Simulation summary

Al$_4$CO$_4$ [#36], +0.5% biaxial strain in the (001) plane by r2SCAN → static dielectric constant 6
SrH$_2$PbO$_2$BrCl [#8], +1% uniaxial strain along [100] by r2SCAN → static dielectric constant 12
K$_2$S [#62] by PBEsol → static dielectric constant 9
AgPN$_2$ [#122] by PBEsol → static dielectric constant 12
FrAuSe [#63], on the lattice of FrAuS by r2SCAN+D3(BJ)-ATM → static dielectric constant 7
Mg$_2$Cd$_2$Zn$_2$Se$_3$S$_3$ [#1] by r2SCAN → static dielectric constant 8
Sr2TlInBrCl5 [P1] by r2SCAN → static dielectric constant 13
Sc$_6$GaN$_7$ [#148] by PBEsol → static dielectric constant 55
SrSnF$_6$ [#148] by r2SCAN → static dielectric constant 4
Be$_2$SnSiP$_4$ [#82], +1% biaxial strain in the (001) plane by r2SCAN → static dielectric constant 11
zinc-blende ZnS [#216] by PBEsol → static dielectric constant 9 [experimental value: static permittivity 8.32 (cubic)]
Sc$_2$O$_2$S [#164] by PBEsol → static dielectric constant 18